{"compound": "single sulfur atom on a perfect, unsupported monolayer of hexagonal BN", "system": "at the transition state for permeation", "method": "r2SCAN+rVV10", "remark": "bonds of the sheet break open", "harmonic wavenumber of the guest with the sheet held still (highest mode) [cm-1]": 510, "harmonic wavenumber of the guest with the sheet held still (2nd highest mode) [cm-1]": 323}
{"compound": "one H2O molecule on free-standing graphene with a six-atom hole (one ring) whose 6 rim atoms each carry one H", "system": "at the transition state for passing through", "method": "r2SCAN+rVV10", "harmonic wavenumber of the guest with the sheet held still (highest mode) [cm-1]": 3848, "harmonic wavenumber of the guest with the sheet held still (2nd highest mode) [cm-1]": 3736, "harmonic wavenumber of the guest with the sheet held still (3rd highest mode) [cm-1]": 1583, "harmonic wavenumber of the guest with the sheet held still (4th highest mode) [cm-1]": 530, "harmonic wavenumber of the guest with the sheet held still (5th highest mode) [cm-1]": 453, "harmonic wavenumber of the guest with the sheet held still (6th highest mode) [cm-1]": 341}
{"compound": "one H2O molecule on free-standing monolayer h-BN with a ten-atom hole (two fused rings) whose 8 rim atoms each carry one H", "system": "at the top of the barrier to passing through, sides of the relaxed defect inequivalent, one called upper", "method": "r2SCAN+rVV10", "remark": "the molecule can also react with the sheet", "harmonic wavenumber of the guest with the sheet held still (highest mode) [cm-1]": 3883, "harmonic wavenumber of the guest with the sheet held still (2nd highest mode) [cm-1]": 3793, "harmonic wavenumber of the guest with the sheet held still (3rd highest mode) [cm-1]": 1614, "harmonic wavenumber of the guest with the sheet held still (4th highest mode) [cm-1]": 304, "harmonic wavenumber of the guest with the sheet held still (5th highest mode) [cm-1]": 197, "harmonic wavenumber of the guest with the sheet held still (6th highest mode) [cm-1]": 158}
{"compound": "one Ne atom on free-standing monolayer h-BN with a single N vacancy", "system": "the relaxed defect's two sides differ, and one is called the upper, at the transition state for passing through", "method": "r2SCAN+rVV10", "harmonic wavenumber of the guest with the sheet held still (highest mode) [cm-1]": 596, "harmonic wavenumber of the guest with the sheet held still (2nd highest mode) [cm-1]": 379, "imaginary wavenumber along the path with the sheet held still [cm-1]": 280}
{"compound": "one Se atom on defective freestanding ML 1H-WS2 (single S vacancy in the top plane)", "system": "where it lands from above", "method": "r2SCAN+rVV10", "harmonic wavenumber of the guest with the sheet held still (highest mode) [cm-1]": 231, "harmonic wavenumber of the guest with the sheet held still (2nd highest mode) [cm-1]": 199, "harmonic wavenumber of the guest with the sheet held still (3rd highest mode) [cm-1]": 195}
{"compound": "one Xe atom on free-standing graphene with a six-atom hole (one ring) whose 6 rim atoms are replaced by O", "system": "at the transition state for passing through", "method": "r2SCAN+rVV10", "harmonic wavenumber of the guest with the sheet held still (highest mode) [cm-1]": 140, "harmonic wavenumber of the guest with the sheet held still (2nd highest mode) [cm-1]": 139}
{"compound": "isolated Br atom on suspended monolayer h-BN with one B monovacancy", "system": "at its landing site", "method": "r2SCAN+rVV10", "remark": "within the noise", "harmonic wavenumber of the guest with the sheet held still (3rd highest mode) [cm-1]": 72}
{"compound": "one Ar atom on free-standing monolayer h-BN with a four-atom hole (one N and its three neighbours) whose 6 rim atoms each carry one H", "system": "at the transition state for permeation", "method": "r2SCAN+rVV10", "harmonic wavenumber of the guest with the sheet held still (highest mode) [cm-1]": 251, "harmonic wavenumber of the guest with the sheet held still (2nd highest mode) [cm-1]": 228}
{"compound": "one Kr atom on free-standing monolayer h-BN with a ten-atom hole (two fused rings) whose 8 rim atoms each carry one H", "system": "at the top of the barrier to passing through, sides of the relaxed defect inequivalent, one called upper", "method": "r2SCAN+rVV10", "harmonic wavenumber of the guest with the sheet held still (highest mode) [cm-1]": 107}
{"compound": "one silicon atom on suspended graphene containing a single carbon vacancy", "system": "at the transition state for permeation", "method": "r2SCAN+rVV10", "remark": "within the noise", "harmonic wavenumber of the guest with the sheet held still (3rd highest mode, negative if imaginary) [cm-1]": -58}
{"compound": "single nitrogen atom on a perfect, unsupported monolayer of hexagonal BN", "system": "at the transition state for permeation", "method": "r2SCAN+rVV10", "remark": "bonds of the sheet break open; changing places with one of the sheet's atoms may be far easier; changing places with one of the sheet's atoms is probably far easier", "harmonic wavenumber of the guest with the sheet held still (highest mode) [cm-1]": 1058, "harmonic wavenumber of the guest with the sheet held still (2nd highest mode) [cm-1]": 651, "harmonic wavenumber of the guest with the sheet held still (3rd highest mode) [cm-1]": 167}
{"compound": "one Ne atom on free-standing graphene with a six-atom hole (one ring) whose 6 rim atoms are replaced by O", "system": "at the transition state for passing through", "method": "r2SCAN+rVV10", "harmonic wavenumber of the guest with the sheet held still (highest mode) [cm-1]": 120}
{"compound": "one He atom on free-standing graphene with a divacancy whose 4 rim atoms are replaced by O", "system": "at the transition state for permeation", "method": "r2SCAN+rVV10", "harmonic wavenumber of the guest with the sheet held still (highest mode) [cm-1]": 856, "harmonic wavenumber of the guest with the sheet held still (2nd highest mode) [cm-1]": 726, "imaginary wavenumber along the path with the sheet held still [cm-1]": 432}
{"compound": "one Ne atom on free-standing monolayer 1T-HfS2 with one S vacancy in the upper face", "system": "at the transition state for passing through", "method": "r2SCAN+rVV10", "harmonic wavenumber of the guest with the sheet held still (highest mode) [cm-1]": 396, "harmonic wavenumber of the guest with the sheet held still (2nd highest mode) [cm-1]": 385, "imaginary wavenumber along the path with the sheet held still [cm-1]": 200}
{"compound": "NH3 (one molecule) on hexagonal bilayer SiO2 (free-standing, no defects)", "system": "at the transition state for permeation", "method": "r2SCAN+rVV10", "harmonic wavenumber of the guest with the sheet held still (highest mode) [cm-1]": 3649, "harmonic wavenumber of the guest with the sheet held still (2nd highest mode) [cm-1]": 3625, "harmonic wavenumber of the guest with the sheet held still (3rd highest mode) [cm-1]": 3529, "harmonic wavenumber of the guest with the sheet held still (4th highest mode) [cm-1]": 1701, "harmonic wavenumber of the guest with the sheet held still (5th highest mode) [cm-1]": 1666, "harmonic wavenumber of the guest with the sheet held still (6th highest mode) [cm-1]": 1160}
{"compound": "single oxygen atom on a perfect, unsupported monolayer of hexagonal BN", "system": "at its landing site", "method": "r2SCAN+rVV10", "harmonic wavenumber of the guest with the sheet held still (highest mode) [cm-1]": 685, "harmonic wavenumber of the guest with the sheet held still (2nd highest mode) [cm-1]": 517, "harmonic wavenumber of the guest with the sheet held still (3rd highest mode) [cm-1]": 353}